{"compound": "CaLaS2", "space_group": "P4/mmm", "method": "DFT (r2SCAN)", "density of states within about 0.2 eV of the Fermi level [states/eV per atom]": 0.307, "mean Fermi velocity [10⁵ m/s]": 7.499}
{"compound": "ZrHf2C2N(10-10) surface", "space_group": "P-3m1", "system": "11.3-Å-thick slab", "method": "DFT (r2SCAN)", "density of states within about 0.2 eV of the Fermi level [states/eV per atom]": 0.304}
{"compound": "MgCa5(110) surface", "space_group": "P4/mmm", "system": "8.4-Å-thick slab", "method": "DFT (LDA)", "density of states within about 0.2 eV of the Fermi level [states/eV per atom]": 1.211}
{"compound": "Cu2Ti(10-10) surface", "space_group": "P63/mmc", "system": "12.5-Å-thick slab", "method": "DFT (r2SCAN)", "density of states within about 0.2 eV of the Fermi level [states/eV per atom]": 0.703, "spin polarisation near the Fermi level [%]": 4.47, "largest spin moment on one atom [μB]": 1.300}